Within SevenNet-l3i5 (machine-learned potential), Cs2HgF4 (001) (space group I4/mmm, #139) (14.2-Å-thick slab) is found to have a γ_surf of 0.12 J/m^2.

Within r²SCAN, the (010) surface of BiSeI (space group Pnma) (4.2 Å film) is found to have a γ_surf of 0.19 J/m^2.

Zr2Ru3PdSi3 (110) (space group Amm2, #38) (7.1-Å-thick slab) was studied in HSE12 (remark: doubtful: it includes the strain energy of another functional's geometry), where its γ_surf equals 2.22 J/m^2.

Within HSEsol, ZrAg2 (100) (space group I4/mmm, #139) (3.5-Å-thick slab) (remark: doubtful: it includes the strain energy of another functional's geometry) is found to have a γ_surf of 1.76 J/m^2.

The (010) surface of Rh2O3 (space group Pbcn) (5.2 Å film) was studied in GGA-PBEsol, where its γ_surf equals 1.71 J/m^2.

Ti4AuIn3 (110) (space group P4/mmm, #123) (6.2-Å-thick slab) was studied in PET-OMAD-S (machine-learned potential), where its γ_surf equals 1.40 J/m^2.

CaPtZnAl2 (100) (space group I4mm, #107) (6.2-Å-thick slab) was studied in DFT-LDA (remark: doubtful: it includes the strain energy of another functional's geometry), where its γ_surf equals 1.42 J/m^2.

Within GGA-PBEsol, TaRh2Ni (100) (space group I4/mmm, #139) (7.7-Å-thick slab) is found to have a γ_surf of 2.73 J/m^2.

Within GGA-PBEsol, Hf3ZrIn3 (0001) (space group P63/m, #176) (12.5-Å-thick slab) is found to have a γ_surf of 1.41 J/m^2.

Within HSE, the (010) surface of Ti4TaRu (space group C2/m) (4.5 Å film) (remark: doubtful: it includes the strain energy of another functional's geometry) is found to have a γ_surf of 2.25 J/m^2.

Within SCAN+rVV10, Ti6CN3 (001) (space group P21/m, #11) (8.3-Å-thick slab) (remark: doubtful: it includes the strain energy of another functional's geometry) is found to have a γ_surf of 2.93 J/m^2.

The (110) surface of NH4At (space group P-43m) (12.3 Å film) was studied in GGA-PBEsol, where its γ_surf equals 0.15 J/m^2.

Within GGA-PBEsol, Sn5BiSe6 (010) (space group C2/m, #12) (12.4-Å-thick slab) is found to have a γ_surf of 0.34 J/m^2.

Within GGA-PBEsol, the (010) surface of HNiOCl (space group R3m) (8.1 Å film) is found to have a γ_surf of 0.43 J/m^2.

Within HSE12, BaSr4Ca8 (110) (space group C2/m, #12) (5.2-Å-thick slab) (remark: doubtful: it includes the strain energy of another functional's geometry) is found to have a γ_surf of 0.42 J/m^2.

LuO2 (010) (space group C2/m, #12) (3.6-Å-thick slab) was studied in optB88-vdW (remark: doubtful: it includes the strain energy of another functional's geometry), where its γ_surf equals 1.54 J/m^2.